DFT results

amorphous Al<sub>2</sub>O<sub>3</sub> film on amorphous SiO<sub>2</sub>, Si atom (bonded to 4 O at 1.59 to 1.67 Å; 4.8 Å from the defect's centre; 1.3 Å into the amorphous SiO2 from the interface) at interstitial H (charge +1; 2.3 Å into the amorphous SiO2 from the interface) in a stack
functional: HSE06 ΔSCF
remark: atoms' shifts narrowly missed their lab check; one small model of the interface; includes a wider rearrangement of the stack; the frozen core made Si's shifts 12% too large in test molecules
Si 2p CLS vs. mean BE inside defect-free a-SiO<sub>2</sub>: 0.55 eV

ZrB<sub>2</sub> (P6/mmm, No. 191), vacancy-mediated Rh diffusion, substitutional on the Zr site, paired with V_Zr
functional: r2SCAN meta-GGA
Q<sub>Bader</sub>(Rh), lowest-energy state: 0.07 e
m_Rh, lowest-energy state: 0 Bohr magnetons
defect-induced volume change upon relaxation, lowest-energy state: -7.7 Å^3
d<sub>min</sub>(Rh-B) in the lowest-energy configuration: 2.38 Å
d<sub>min</sub>(Rh-Zr) in the lowest-energy configuration: 3.00 Å

SiO<sub>2</sub> on Si<sub>0.5</sub>Ge<sub>0.5</sub>(001) biaxially strained to the Si lattice constant, Si atom (bonded to 4 O at 1.53 to 1.69 Å; 1.5 Å from the defect's centre; 4.0 Å into the amorphous SiO2 from the interface) at an O dangling bond (backed by one Si) (charge -1; 5.5 Å into the amorphous SiO2 from the interface) in a stack
functional: HSE06 hybrid DFT
remark: one small model of the interface; the alloy is an ordered stand-in
silicon partial atomic charge (IAO scheme, ground state): 1.72 e

amorphous Al2O3 on amorphous InGaZnO4, O atom (bonded to 3 Al at 1.73 to 1.95 Å; 3.0 Å from the defect's centre; 3.1 Å into the amorphous Al2O3 from the interface) at an O vacancy with added Cl (charge +1; 2.1 Å into the amorphous Al2O3 from the interface) in a stack
functional: PBEsol ΔSCF on HSE06 geometries
remark: atoms' shifts narrowly missed their lab check; one small model of the interface; includes a wider rearrangement of the stack
O 1s core-level shift relative to the same atom in the defect-free structure: 0.66 eV
initial-state contribution to the O 1s core-level shift relative to the same atom without the defect: 0.67 eV
final-state (screening) contribution to the O 1s binding energy shift relative to the same atom in the defect-free structure: -0.01 eV

Cd-alloyed BaZrO<sub>3</sub> perovskite with 1 Cd on the Ba sublattice per 8 formula units, stress-free, space group Pm, pseudocubic axes a ≤ b ≤ c
functional: DFT (PBEsol)
remark: the same calculation in PBEsol on the r2SCAN+rVV10 structure missed its lab check
optical dielectric constant ε<sub>opt</sub> (E ∥ a): 4.98
optical dielectric constant along the b axis: 5.08
high-frequency relative permittivity parallel to the c axis: 4.95

GaAs, complex formed by N replacing As and S replacing As, charge +1, atom: S with 4 Ga at 2.46 to 2.62 Å, part of the defect
functional: PBEsol ΔSCF on r2SCAN geometries
remark: such values missed their lab check, which had only other elements; one k-point can split like atoms by about 0.3 eV
S 2p binding energy minus that of sulfur substituting for arsenic in charge state +1: -0.11 eV

Ir(CH2CHCHCH)Cp adsorbed on Ir(100)
functional: rev-vdW-DF2
minimum Ir-Ir bond length between adsorbate and surface: 2.67 Å
shortest C-Ir distance (adsorbate C, surface Ir): 2.02 Å
d<sub>max</sub>(Ir-C) within the adsorbate: 2.27 Å
longest carbon-carbon bond length in the adsorbate: 1.48 Å

substrate-free ZrO<sub>2</sub> film 6 cation layers thick, cut parallel to the (001) plane of the monoclinic P21/c crystal, bare 2×1 supercell of 54 Å² with 1 La substituting for Zr and 1 interstitial H, dopants in the surface cation layer
functional: one-shot HSE06 on r2SCAN+rVV10 orbitals and geometries
remark: not checked against measurements; the k-mesh can miss a band edge
ionization energy of the surface near the dopants: 7.78 eV
E<sub>vac</sub> − E<sub>VBM</sub> at the far surface: 8.84 eV
EA (surface nearest the dopants): 2.30 eV
EA (far face): 3.36 eV
computed band gap (counting any surface states): 5.48 eV

amorphous HfOF2, reaction Hf(PMe3)2* + 4 F* → Hf vacancy + HfF4(PMe3)2(g) at a top Hf atom (originally bonded to 6 F), 1.39 nm² cell
functional: HSE06-D3(BJ)//r2SCAN+rVV10
remark: not checked against measurements; a state may be metastable; one site of one small amorphous model
energy to desorb the etch product: 3.35 eV

amorphous ZrSiO4, reaction Zr-O + NH3 → Zr-NH2 + H-O of one molecule with one Zr-O bond, at one 2.24 Å bond picked as typical, with the attacked Zr bonded to 6 O, and the leaving O to 1 Si and 2 Zr at angles of 106° and 129° to the bond
functional: transition-state theory on r2SCAN+rVV10
remark: not checked against measurements; a learned potential made the glass; other bonds change too; the search is unsure in glasses with a metal; the attacked bond doesn't fully break; no tunnelling or back reaction
log₁₀ k<sub>eff</sub> (effective rate per bond in s⁻¹, equilibrium with 1 bar gas, 400 °C): -14.6
log₁₀ k<sub>eff</sub> (effective rate per bond in s⁻¹, equilibrium with 1 bar gas, 900 °C): -5.9

the gas-phase dissociative ionization e⁻ + SiCl3(hmds) → SiCl3⁺ + hmds + 2 e⁻, hmds: bis(trimethylsilyl)amido
functional: PBE0-D3(BJ)//ωB97X-D3(BJ)
remark: not checked against measurements
thermochemical onset at 0 K: 12.59 eV

gas-phase ligand-exchange reaction SiH(CH<sub>3</sub>)<sub>3</sub> + SiCl(CH<sub>3</sub>)<sub>3</sub> → SiHCl(CH<sub>3</sub>)<sub>2</sub> + Si(CH<sub>3</sub>)<sub>4</sub>
functional: transition-state theory with Eckart tunneling on ωB97M-V//ωB97X-D3(BJ)
remark: not checked against measurements
base-10 logarithm of the limiting high-pressure rate constant k<sub>∞</sub> in cm³ molecule⁻¹ s⁻¹ at 100 °C: -46.7
base-10 logarithm of the limiting high-pressure rate constant k<sub>∞</sub> in cm³ molecule⁻¹ s⁻¹ at 200 °C: -40.1
base-10 logarithm of the limiting high-pressure rate constant k<sub>∞</sub> in cm³ molecule⁻¹ s⁻¹ at 300 °C: -35.7
base-10 logarithm of the limiting high-pressure rate constant k<sub>∞</sub> in cm³ molecule⁻¹ s⁻¹ at 400 °C: -32.7